First-principles data

CaIn in I4/mmm by DFT-r2SCAN -> interband ε2 (0.5 eV) 35, interband ε2 (0.75 eV) 42, interband ε2 (1 eV) 61, interband ε2 (1.25 eV) 29, interband ε2 (1.5 eV) 19, interband ε2 (2 eV) 15
Ca2IrAg in P4/mmm, no. 123 by DFT-r2SCAN -> interband ε2 (3 eV) 4.9, interband ε2 (5 eV) 5.7
AuSnSe4 in C2/m, no. 12 by r2SCAN+rVV10 -> interband ε2 (3 eV) 8.1, interband ε2 (5 eV) 9.2
Sc2MgZr2 in P-3m1, no. 164 by DFT-r2SCAN -> interband ε2 (0.5 eV) 88, interband ε2 (0.75 eV) 53, interband ε2 (1 eV) 46, interband ε2 (1.25 eV) 36, interband ε2 (1.5 eV) 25, interband ε2 (2 eV) 20